Calculated properties

When electron-impact cracking of SbOCl₂ gas to SbOCl⁺ + Cl + 2e⁻ is calculated with r2SCAN-D4//ωB97X-D3(BJ) (remark: not checked against measurements), the thermochemical threshold Eth(0 K) is 11.77 eV.
When gaseous SiHCl2I (name: dichloroiodosilane) is calculated with ωB97X-D3(BJ), the zero-point vibrational energy is 0.369 eV, the lowest vibrational frequency in the harmonic approximation is 128 1/cm and the highest harmonic frequency ω_max is 2325 1/cm.
When the rupture of the Si–N linkage upon H₂F₃⁻ attack on Si(NH₂)₃–NHSiH₃ (a molecular model of silicon nitride) in aqueous media (with 3 extra explicit water molecules and 1 M etchant, via an associative route) is calculated with ωB97M-V/SMD//B3LYP-D4 (remark: this method missed its lab check; probably overstates the barrier, as another protonated group would leave first; ωB97M-V's Si-N barriers are far below those from measured etch rates), the gas-phase electronic component of the free-energy barrier at 25 °C is 45.3 kJ/mol, the solvation part of ΔG_act (continuum model, T = 25 °C) is -11.2 kJ/mol, the ΔZPVE term in ΔG‡ (25 °C) is -1.2 kJ/mol, the ΔH‡_thermal (25 °C, excl. ZPE) is -4.4 kJ/mol and the −TΔS contribution to ΔG‡ at 25 °C is 10.6 kJ/mol.
We ran r2SCAN+rVV10 on AlEt3 adsorbed on α-cristobalite SiO2(101) with 4.9 single silanols per nm² (coverage 0.61 per nm², intact) and found that its shortest Al(adsorbate)-O(surface) bond length is 2.00 Å and its largest change in Al-C bond length on adsorption is 0.033 Å.
We ran PBEsol on rescaled r2SCAN geometries on a free-standing 0.44 nm thick (112) film of NbP (I41md) (4 atomic layers, unlike faces with the top one Nb-terminated, 300 K, current along [1-10]) (remark: not checked against measurements; very sensitive to the Fermi level) and found that its ballistic conductance per unit width for a Fermi level shift of -0.2 eV is 2.54 G₀/nm, its ballistic conductance per unit width for a Fermi level shift of -0.1 eV is 1.54 G₀/nm, its ballistic conductance per unit width for a Fermi level shift of +0.1 eV is 1.26 G₀/nm and its ballistic conductance per unit width for a Fermi level shift of +0.2 eV is 2.30 G₀/nm.
We ran r2SCAN+rVV10 on Ca (single atom) / free-standing pristine 1L InSe (adatom at its adsorption site, supercell with 64 sheet atoms) (remark: the spin state depends on the k-mesh) and found that its HOMO level, with the atom-side vacuum level as zero is -3.53 eV and its bottom empty electronic level, measured from the vacuum level on the side where the atom sits is -3.02 eV.
When an isolated Al₂O₃(100) slab of 6 cation layers built from the θ phase (C2/m) (indexed on a 11.8 × 2.9 × 5.6 Å cell, 2×1 cell, with 1 × (O replaced by 2 F) on each face per 33 Å² cell) is calculated with r2SCAN+rVV10 (remark: not checked against measurements), the separation of cation layers 1 and 2 (layer 1 outermost, mean of the two faces) is 2.856 Å, the separation of cation layers 2 and 3 (layer 1 outermost, mean of the two faces) is 2.866 Å and the separation of cation layers 3 and 4 (layer 1 outermost, mean of the two faces) is 2.842 Å.
We ran CCSD(T)//ωB97X-D3(BJ) on gas-phase NbOCl₂ fragmenting into NbOCl and atomic chlorine (remark: not checked against measurements; some of this molecule's thresholds have a large triples correction) and found that its energy required to break the bond at T = 0 K is 4.91 eV.
We ran RPBE on the coincidence interface of Cu(111) with Ti-terminated TiN(111) (4:3 coincidence cell, rotation angle 30°, TiN strained by -2.4% and -2.4%) (remark: not checked against measurements; an idealized interface) and found that its work of separation on the Cu side of the interface, with the Cu interfacial layer left behind is 2.13 J/m2.
When Y₅Si₃C (P6₃/mcm, hexagonal) (r2SCAN-optimized geometry) is calculated with r2SCAN + SOC + Boltzmann transport with a constant mean free path (remark: the same calculation in r2SCAN missed its lab check; so anisotropic that a polycrystal's value can lie far from the mean), the ordinary Hall coefficient for B ∥ a and ωcτ ≪ 1 at 295 K (RH < 0 for electrons) is 10.1 ×10⁻¹⁰ m³/C, the weak-field ordinary Hall constant at 295 K for a c-axis field (positive if hole-like) is -31.0 ×10⁻¹⁰ m³/C and the directional mean of the ordinary Hall coefficient for ωcτ ≪ 1 at 295 K (RH < 0 for electrons) is -3.61 ×10⁻¹⁰ m³/C.
When (benzene)(1,3-cyclohexadiene)ruthenium adsorbed on amorphous HfO2 with 6.7 OH per nm² (coverage 0.84 per nm², intact) is calculated with r2SCAN+rVV10 (remark: one small patch, and a learned potential made the glass), the shortest nonbonded distance from H of the adsorbed species to Hf of the substrate surface is 2.83 Å, the largest change in Ru-C bond length on adsorption is 0.057 Å and the largest change in d(C–C) from the free to the adsorbed molecule is -0.013 Å.
We ran r2SCAN on Si on In's site next to interstitial O in bixbyite In2O3 (Ia-3) (charge -1, on the In site with 6 O at 2.13 to 2.23 Å, atom: Si with 4 O at 1.63 to 1.67 Å, part of the defect) and found that its ground-state Bader charge of Si is 3.16 e.